Computed values

one-shot HSE06 on r2SCAN+rVV10 orbitals and geometries predicts that a substrate-free Hf0.5Zr0.5O2 film 6 cation layers thick, cut parallel to the (001) plane of the tetragonal P42/nmc crystal (hkl relative to a 3.6 Å × 3.6 Å × 5.2 Å cell, alternating Hf and Zr cation planes, each surface covered with 4 H2O per 26 Å² cell) (remark: the same calculation in r2SCAN+rVV10 missed its lab check; the film left that phase as it relaxed, and what it became depends on the search) has an E_ads per H2O on the clean slab (negative if exothermic) of -0.861 eV. HSE06 on r2SCAN+rVV10 geometries predicts that a polar o-phase (Pca21) HfO2 (011) film with 8 layers of metal ions and vacuum on both sides (polar direction c, 37 Å² surface cell with 1 F⁻ attached to the positive face and 1 O exchanged for F on the negative face) (remark: not checked against measurements; rough, as the bare film leaves this phase) has an energy change relative to the clean slab per surface charge pair added, with HF uptake and H2O release (negative if favourable) of -1.889 eV. PBEsol on r2SCAN+rVV10 geometries predicts that a polar o-phase (Pca21) ZrO2 (011) film with 8 layers of metal ions and vacuum on both sides (polar axis c, with 1 × (O added as a peroxide) on each face per 38 Å² cell, faces named by its polarization as cut) (remark: not checked against measurements; the film left that phase as it relaxed, and what it became depends on the search; rough, as the bare film leaves this phase) has a ΔE_rxn for bare film + O2 → surface peroxide, per O added (negative if exothermic) of 0.039 eV.